Computed values

Q: What does DFT-HSE06 give for BaPtAl2(001) in Cmcm (11.0 Å thick layer)?
A: The E_vac − EF is 3.3 eV.

Task: estimate the DFT-r2SCAN result for the neutral B_Se defect (site 3 of 4) in K2B2Se7 in P-1 (44-atom supercell, referenced to the pure elements).
Answer: E_form 2.5 eV

Q: What does PBEsol+DMFT give for Re substituting for Mn in WMn4Al in F-43m (1 in 16)?
A: The maximum PM-phase persistent d-shell moment is 0.663 μB and the highest instantaneous on-site magnetic moment of the d electrons is 2.064 μB.

Q: What does DFT-r2SCAN give for the Au_Ni defect (site 1 of 2) in Zr2Ni2P3 in P-1 (on 1 of 8 sublattice sites)?
A: The density of states N(E) averaged over approximately EF ± 0.4 eV is 0.404 states/eV per atom.

Q: What does r2SCAN+rVV10 give for K2MgCoH6(11-20) in P-3m1 (11.5 Å thick layer)?
A: The surface energy γ is 0.4 J m-2.

Q: What does DFT-r2SCAN give for the neutral V_In defect (site 6 of 6) in In6N3PAs2 in Cm (36-atom supercell)?
A: The average displacement of first-nearest-neighbor atoms away from the defect site is -0.101 Å and the greatest distance moved by any host atom is 0.856 Å.

Q: What does DFT-r2SCAN give for a 2D slab of BiSb2GaSe6 (remark: doubtful)?
A: The ionization potential is 5.7 eV.

Task: estimate the MS-B86bl result for Y2ScAu(010) in Imm2 (10.2 Å thick layer) (remark: doubtful: it includes the strain energy of another functional's geometry).
Answer: surface energy γ 1.0 J m-2

Q: What does r2SCAN+D3(BJ)-ATM give for the neutral V_In defect in InGaBP3 in Cm (36-atom supercell, referenced to the pure elements)?
A: The E_form is 3.2 eV.

Q: What does mBEEF give for the Si_Ga defect (next to 4 As) in In2GaAs2Sb in Pmm2 (on 1 of 4 sublattice sites) (remark: doubtful: it includes the strain energy of another functional's geometry)?
A: The energy of substitution is 1.4 eV.

Q: What does DFT-HSE06 give for Cd3Zn2Se3TeS in Cm?
A: The average volume per atom is 27 A^3/atom.

Q: What does DFT-HSE06 give for a neutral C interstitial in Ti4GeC2P in P-6m2 (32-atom cell, from the pure elements) (remark: doubtful: it includes the strain energy of another functional's geometry)?
A: The E_form is 2.4 eV.

Q: What does DFT-HSE06 give for Y2ZrIr3(10-10) in P63/mmc (9.8 Å thick layer)?
A: The theoretical energy gap is 0.0 eV.

Q: What does DFT-PBEsol give for the neutral Mo_Nb defect (8-fold site) in Nb2MoRu4Ag in P4/mmm (32-atom supercell)?
A: The density of states N(E) averaged over approximately EF ± 0.4 eV is 0.703 states/eV per atom.

Task: estimate the DFT-r2SCAN result for the neutral V_O defect in BaMnPtO6 in P312 (27-atom supercell).
Answer: average displacement of first-nearest-neighbor atoms away from the defect site 0.119 Å and greatest distance moved by any host atom 0.349 Å

Q: What does DFT-HSE06 give for Ba2ThS6 in P42/nmc?
A: The heat of formation is -1.9 eV per atom.